| compound | system | functional | remark | result |
|---|---|---|---|---|
| gas-phase reaction GaCl2(OMe) → GaCl(OMe) + Cl | - | PBE0-D3(BJ) | not checked against measurements | bond strength as the dissociation enthalpy at T = 298 K 403.3 kJ/mol; reaction entropy change at 298 K, 1 bar 140 J/(mol K) |
| gas-phase reaction NbF4(SH) → NbF4 + SH | - | PBE0-D3(BJ) | not checked against measurements | bond strength as the dissociation enthalpy at T = 298 K 269.5 kJ/mol; reaction entropy change at 298 K, 1 bar 155 J/(mol K) |
| gas-phase reaction GeMe2 → GeMe + Me | - | CCSD(T)//PBE0-D3(BJ) | a structure keeps a stray imaginary mode | bond strength as the dissociation enthalpy at T = 298 K 265.2 kJ/mol |
| gas-phase reaction Sn(iPr-fmd)2 → Sn(iPr-fmd) + iPr-fmd | iPr-fmd: N,N'-diisopropylformamidinato | ωB97M(2)//PBE0-D3(BJ) | not checked against measurements | bond strength as the dissociation enthalpy at T = 298 K 315.9 kJ/mol |
| gas-phase reaction BF3(NHMe2) → BF3 + HNMe2 | - | PBE0-D3(BJ) | this method missed its lab check | bond strength as the dissociation enthalpy at T = 298 K 116.5 kJ/mol; reaction entropy change at 298 K, 1 bar 169 J/(mol K) |
| gas-phase reaction Mo(NtBu)2F2 → Mo(NtBu)2F + F | - | ωB97M-V//PBE0-D3(BJ) | - | bond strength as the dissociation enthalpy at T = 298 K 521.7 kJ/mol; ΔrG (298 K, 1 bar) 475 kJ/mol; ΔrG (500 K, 1 bar) 444 kJ/mol; ΔrG (700 K, 1 bar) 412 kJ/mol |
| gas-phase reaction Si(OMe)3(dmae) → Si(OMe)3 + dmae | dmae: 2-dimethylaminoethoxo | r2SCAN-D4//PBE0-D3(BJ) | not checked against measurements | bond strength as the dissociation enthalpy at T = 298 K 460.7 kJ/mol |
| gas-phase reaction Zr(CH2SiMe3)(NMe2)3 → Zr(NMe2)3 + CH2SiMe3 | - | CCSD(T)//PBE0-D3(BJ) | not checked against measurements | bond strength as the dissociation enthalpy at T = 298 K 323.2 kJ/mol |
| the gas-phase reaction BMe2(dmp) → BMe2 + dmp | dmp: 3-dimethylaminopropyl | r2SCAN-D4//PBE0-D3(BJ) | not checked against measurements | bond strength as the dissociation enthalpy at T = 298 K 442.4 kJ/mol |
| gas-phase reaction GaMe2(OSiH3) → GaMe2 + OSiH3 | - | r2SCAN-D4//PBE0-D3(BJ) | not checked against measurements | bond strength as the dissociation enthalpy at T = 298 K 456.6 kJ/mol |
| gas-phase reaction TiI → Ti + I | - | r2SCAN-D4//PBE0-D3(BJ) | a ground state's spin is unsure | bond strength as the dissociation enthalpy at T = 298 K 351.0 kJ/mol |
| gas-phase reaction TeCl(OH) → TeCl + OH | - | ωB97M(2)//PBE0-D3(BJ) | not checked against measurements; spin-orbit coupling is treated only roughly | bond strength as the dissociation enthalpy at T = 298 K 271.3 kJ/mol |
| gas-phase reaction MoF5(NEt2) → MoF5 + NEt2 | - | CCSD(T)//PBE0-D3(BJ) | not checked against measurements | bond strength as the dissociation enthalpy at T = 298 K 227.5 kJ/mol |
| gas-phase reaction TaEt2 → TaEt + Et | - | CCSD(T)//PBE0-D3(BJ) | - | bond strength as the dissociation enthalpy at T = 298 K 304.1 kJ/mol |
| gas-phase reaction TeHMe → TeMe + H | - | ωB97M(2)//PBE0-D3(BJ) | spin-orbit coupling is treated only roughly | bond strength as the dissociation enthalpy at T = 298 K 268.1 kJ/mol |
| gas-phase reaction Ba(OH)2 → Ba(OH) + OH | - | PBE0-D3(BJ) | not checked against measurements | bond strength as the dissociation enthalpy at T = 298 K 425.6 kJ/mol; reaction entropy change at 298 K, 1 bar 128 J/(mol K) |